| formula | space group | case | functional | remark | result |
|---|---|---|---|---|---|
| KSn(SO₄)F | P1̄, No. 2 | conduction-band electrons | r2SCAN with spin–orbit coupling | - | Seebeck coefficient at 600 K (doping 1e+18 per cm³) -709 μV/K; Seebeck coefficient at 600 K (doping 1e+19 per cm³) -511 μV/K; Seebeck coefficient at 600 K (doping 1e+20 per cm³) -317 μV/K; Seebeck coefficient at 600 K (doping 1e+21 per cm³) -142 μV/K |
| Ba₃Sn₂O₇ | Cmmm, No. 65 | mobile holes (h⁺) | HSE06 with spin–orbit coupling | - | Seebeck coefficient at 300 K (doping 1e+18 per cm³) 606 μV/K; Seebeck coefficient at 300 K (doping 1e+19 per cm³) 409 μV/K; Seebeck coefficient at 300 K (doping 1e+20 per cm³) 228 μV/K; Seebeck coefficient at 300 K (doping 1e+21 per cm³) 125 μV/K |
| SrBiCuSe3 | P21/m | - | r2SCAN with spin–orbit coupling | The undoped crystal's own electrons and holes change the coefficient by 10 μV/K or more up to 10¹⁸ per cm³ at 300 K, up to 10¹⁹ at 600 K and up to 10²⁰ at 900 K, and the second set's often at heavier doping and lower temperature too. Those values, of which some even have their sign reversed, hang on the gap, and on giving electrons and holes the same relaxation time. r2SCAN usually makes a gap too narrow. HSE06 gives these bands a gap of 0.93 eV | undoped Seebeck coefficient (third, 300 K) -80 μV/K; undoped Seebeck coefficient (third, 600 K) -134 μV/K; undoped Seebeck coefficient (third, 900 K) -137 μV/K |
| CuAu2F8 | P21/c | - | r2SCAN meta-GGA | - | highest phonon frequency 638 cm-1; highest longitudinal phonon frequency at gamma 638 cm-1; mean phonon frequency 276 cm-1; Debye temperature of the mean phonon frequency 529 K; widest phonon gap 88 cm-1; zero point energy 51.3 meV/atom |
| ZrCoP | Pnma | - | r2SCAN with spin–orbit coupling | The undoped crystal's own electrons and holes change the coefficient by 10 μV/K or more up to 10²¹ per cm³ at 300 K, up to 10²¹ at 600 K and up to 10²¹ at 900 K, and the second set's often at heavier doping and lower temperature too. Those values, of which some even have their sign reversed, hang on the overlap, and on giving electrons and holes the same relaxation time. r2SCAN can close a real gap. HSE06 gives these bands no gap | undoped Seebeck coefficient with scattering by density of states (300 K) -37 μV/K; undoped Seebeck coefficient with scattering by density of states (600 K) -44 μV/K; undoped Seebeck coefficient with scattering by density of states (900 K) -35 μV/K |
| Zn2GeSiP4 | I-4 | - | r2SCAN with spin–orbit coupling | - | undoped carriers of each sign (900 K) 1.5e+16 per cm³ |
| SrAg₂SnSe₂S₂ | C2, No. 5 | conduction-band electrons | HSE06 with spin–orbit coupling | - | Seebeck coefficient at 300 K (doping 1e+18 per cm³) -330 μV/K; Seebeck coefficient at 300 K (doping 1e+19 per cm³) -150 μV/K; Seebeck coefficient at 300 K (doping 1e+20 per cm³) -41 μV/K |
| zinc-blende AlSb | - | conduction-band electrons | HSE06 with spin–orbit coupling | - | Seebeck coefficient at 900 K (doping 1e+18 per cm³) -687 μV/K; Seebeck coefficient at 900 K (doping 1e+19 per cm³) -490 μV/K; Seebeck coefficient at 900 K (doping 1e+20 per cm³) -297 μV/K; Seebeck coefficient at 900 K (doping 1e+21 per cm³) -142 μV/K |
| AuRhSe₂ | R3̄m, No. 166 | - | HSE06 hybrid DFT | - | electronic permittivity 11.2; refractive index 3.34; birefringence 0.075; reflectance below the gap 0.291; electronic polarisability 16.2 Å³ per formula unit |
| K₄Na₂SbAs | P6̄m2, No. 187 | - | r2SCAN+rVV10 | - | rms displacement at 298 K (K, c) 0.154 Å; rms displacement at 298 K (K, perpendicular to c) 0.179 Å; rms displacement at 298 K (Na, c) 0.204 Å; rms displacement at 298 K (Na, perpendicular to c) 0.153 Å; rms displacement at 298 K (Sb, c) 0.136 Å; rms displacement at 298 K (Sb, perpendicular to c) 0.119 Å |
| Sr₂Ca₂BiSbO | I4mm, No. 107 | - | HSE06 with spin–orbit coupling | - | undoped Seebeck coefficient (a, 600 K) -89 μV/K; undoped Seebeck coefficient (a, 900 K) -74 μV/K; undoped Seebeck coefficient (c, 600 K) -375 μV/K; undoped Seebeck coefficient (c, 900 K) -172 μV/K |
| Na2H2P2O7 | Fddd | - | r2SCAN meta-GGA | has imaginary modes; without LO-TO splitting | top optical phonon 1500 cm-1 |